Calculated properties

According to HSE06 on r2SCAN geometries, a Zn atom (bonded to 4 O; 3.66 Å from the defect) at interstitial H (charge -1; as a hydroxyl; nearest metals Zn at 2.1 Å, Ga at 2.4 Å, In at 2.5 Å, Zn at 2.6 Å and Zn at 2.7 Å) in amorphous InGaZnO4 (remark: such values missed their lab check; a learned potential made the glass; metals trap two of the electrons, and in HSE06 such forms are almost never as stable as charge +1; includes a lasting rearrangement of the glass; the sign means little, as η is near 1) has a quadrupole coupling C_Q of ⁶⁷Zn of -18.1 MHz.

At the r2SCAN with semicore states level, a Zn atom (bonded to 5 O at 1.99 to 2.28 Å) in a-In–Ga–Zn–O with cation ratio In:Ga:Zn = 5:1:3 (defect-free, melt-quenched sample 1) (remark: such values missed their lab check; a learned potential made the glass) shows a quadrupole coupling C_Q of ⁶⁷Zn of 18.1 MHz.

According to HSE06 on r2SCAN geometries, a Zn atom (bonded to 5 O; to 4 O without the defect; 2.60 Å from the defect) at interstitial H (charge -1; as a hydroxyl; nearest metals Zn at 2.4 Å, Zn at 2.4 Å, Zn at 2.6 Å, Ga at 2.7 Å and Ga at 2.8 Å) in a-In–Ga–Zn–O with cation ratio In:Ga:Zn = 1:3:6 (remark: such values missed their lab check; a learned potential made the glass; metals trap two of the electrons, and in HSE06 such forms are almost never as stable as charge +1; includes a lasting rearrangement of the glass) has a quadrupole coupling C_Q of ⁶⁷Zn of -12.2 MHz.

At the r2SCAN meta-GGA level, a Zn atom (bonded to 5 O; to 4 O without the defect; 2.94 Å from the defect) at an O vacancy (charge 0; the missing O was bonded to 2 In and 1 Ga; nearest metals Ga at 1.6 Å, In at 1.9 Å, In at 2.6 Å, Zn at 2.7 Å and Zn at 2.9 Å) in a-In–Ga–Zn–O with cation ratio In:Ga:Zn = 2:1:1 (remark: such values missed their lab check; a learned potential made the glass) shows a quadrupole coupling C_Q of ⁶⁷Zn of 13.8 MHz and a field-gradient asymmetry η of 0.44.

At the HSE06 on r2SCAN geometries level, a Zn atom (bonded to 4 O; to 5 O without the defect; 2.65 Å from the defect) at interstitial H (charge +1; as a hydroxyl; nearest metals Zn at 2.3 Å, Ga at 2.4 Å, Zn at 2.7 Å, In at 2.8 Å and Ga at 2.9 Å) in a-In–Ga–Zn–O with cation ratio In:Ga:Zn = 3:1:2 (remark: such values missed their lab check; a learned potential made the glass) shows a quadrupole coupling C_Q of ⁶⁷Zn of 16.5 MHz.

According to LAK on r2SCAN geometries, a Zn atom (bonded to 4 O at 1.95 to 2.02 Å) (the higher in coupling of 2 such) in amorphous In-Zn oxide (In:Zn = 1:3) (defect-free, quenched sample 2) (remark: such values missed their lab check; a learned potential made the glass) has a quadrupole coupling C_Q of ⁶⁷Zn of -12.0 MHz.

According to HSE06 on r2SCAN geometries, a Zn atom (bonded to 4 O; 3.09 Å from the defect) at an O vacancy holding one H (charge -1; as H on metal; the missing O was bonded to 1 In and 3 Zn; nearest metals Zn at 1.6 Å, Zn at 1.8 Å, In at 2.0 Å, Zn at 2.2 Å and Zn at 3.1 Å) in amorphous In-Ga-Zn oxide (In:Ga:Zn = 5:1:6) (remark: such values missed their lab check; a learned potential made the glass; it may ionize in a larger cell; metals trap two of the electrons, and in HSE06 such forms are almost never as stable as charge +1) has a quadrupole coupling C_Q of ⁶⁷Zn of -17.4 MHz.

At the r2SCAN meta-GGA level, a Zn atom (bonded to 4 O; 3.11 Å from the defect) at an O vacancy holding one H (charge -1; as H on metal; the missing O was bonded to 3 In; nearest metals In at 1.7 Å, In at 2.1 Å, In at 2.3 Å, Ga at 3.0 Å and Zn at 3.1 Å) in a-In–Ga–Zn–O with cation ratio In:Ga:Zn = 4:2:3 (remark: such values missed their lab check; a learned potential made the glass; it may ionize in a larger cell; metals trap two of the electrons, and in HSE06 such forms are almost never as stable as charge +1) shows a quadrupole coupling C_Q of ⁶⁷Zn of 25.1 MHz and a field-gradient asymmetry η of 0.27.

At the r2SCAN meta-GGA level, a Zn atom (bonded to 4 O; 3.97 Å from the defect) at an O vacancy (charge +2; the missing O was bonded to 4 In; nearest metals In at 2.1 Å, In at 2.3 Å, In at 2.3 Å, In at 2.6 Å and Zn at 3.0 Å) in amorphous In-Zn oxide (In:Zn = 1:1) (remark: such values missed their lab check; a learned potential made the glass) shows a quadrupole coupling C_Q of ⁶⁷Zn of -7.9 MHz and a field-gradient asymmetry η of 0.57.

At the r2SCAN meta-GGA level, a Zn atom (bonded to 4 O; 2.62 Å from the defect) at an O vacancy (charge +2; the missing O was bonded to 1 Ga and 3 Zn; nearest metals Ga at 2.5 Å, Zn at 2.6 Å, Zn at 2.7 Å, Zn at 2.8 Å and Ga at 3.6 Å) in amorphous ternary oxide containing gallium and zinc in a mole ratio of 1 to 1 (remark: such values missed their lab check; a learned potential made the glass; includes a lasting rearrangement of the glass) shows a quadrupole coupling C_Q of ⁶⁷Zn of -19.6 MHz and a field-gradient asymmetry η of 0.29.

At the r2SCAN meta-GGA level, a Zn atom (bonded to 4 O; 2.15 Å from the defect) at an O vacancy (charge +2; the missing O was bonded to 1 In, 1 Ga and 2 Zn; nearest metals Ga at 2.0 Å, Zn at 2.1 Å, Zn at 2.6 Å, In at 2.7 Å and Zn at 3.2 Å) in a-In–Ga–Zn–O with cation ratio In:Ga:Zn = 1:1:4 (remark: such values missed their lab check; a learned potential made the glass; includes a lasting rearrangement of the glass) shows a quadrupole coupling C_Q of ⁶⁷Zn of 35.7 MHz and a field-gradient asymmetry η of 0.55.

At the LAK on r2SCAN geometries level, a Zn atom (bonded to 4 O; 3.90 Å from the defect) at interstitial H (charge -1; as H on metal; nearest metals Ga at 1.7 Å, In at 1.8 Å, Zn at 2.7 Å, In at 3.2 Å and In at 3.3 Å) in a-In–Ga–Zn–O with cation ratio In:Ga:Zn = 3:1:1 (remark: such values missed their lab check; a learned potential made the glass; usually not the lowest form at this charge) shows a quadrupole coupling C_Q of ⁶⁷Zn of 26.3 MHz.